Calculated properties

Task: estimate the r²SCAN with HSE06 band edges result for Ti on Ta's site in Ba2YTaO6 (Fm-3m) (remark: The perfect crystal gains by a distortion that a defect or a carrier set off in another calculation, so it is probably unstable at 0 K, and these numbers are for the undistorted form).
Answer: emission bandwidth at room temperature for electron capture by a center of charge 0 0.70 eV

Q: What does r²SCAN with HSE06 band edges give for Be on B's site in Tm3B5O12 (Pmna) (site 8i at 0.2 0.47 0.15) (remark: further charges may be stable)?
A: The emission bandwidth at room temperature for electron capture by a center of charge 0 is 0.81 eV.